compound; case; functional; remark; result
amorphous InGaZnO₄ (a-InGaZnO₄); "O atom (bonded to 1 In and 2 Ga; 3.43 Å from the defect) at an O vacancy holding one H (charge +1; as H on metal; the missing O was bonded to 1 In and 2 Ga; nearest metals Ga at 1.9 Å, Ga at 2.1 Å, In at 2.3 Å, Zn at 2.8 Å and Zn at 3.1 Å)"; DFT-r2SCAN; "such values missed their lab check; a learned potential made the glass; includes a lasting rearrangement of the glass"; "¹⁷O quadrupolar coupling constant C_Q 5.41 MHz; EFG tensor asymmetry 0.24"
In-Ga-Zn oxide (amorphous, 4:2:3 metal atomic ratio); O atom (bonded to 3 In and 1 Ga at 1.92 to 2.27 Å), quenched structure 3, no defects; r2SCAN with semicore states; "such values missed their lab check; a learned potential made the glass"; ¹⁷O quadrupolar coupling constant C_Q -1.99 MHz